Simulation summary

## Bi₄S₂SeTe₃ in Imm2
MACE-MPA-0 (machine-learned potential) results
average volume per atom: 31 A^3/atom

## Mg₆S₅Te in C222
PBEsol results
average volume per atom: 24 A^3/atom

## GaO in Immm
HSE06 results
average volume per atom: 14 A^3/atom

## AuAg₄ in I4/mmm
MACE-MPA-0 (machine-learned potential) results
average volume per atom: 18 A^3/atom

## Y5Ga2Ge2 in Cm
r2SCAN+D3(BJ)-ATM results
average volume per atom: 24 A^3/atom

## Ca4IrZn in C2/c
LDA results
average volume per atom: 26 A^3/atom

## TiAgAl₂ in P4mm
r2SCAN results
average volume per atom: 16 A^3/atom

## Li₂TlMnBr₆ in P1̄
PBEsol results
average volume per atom: 28 A^3/atom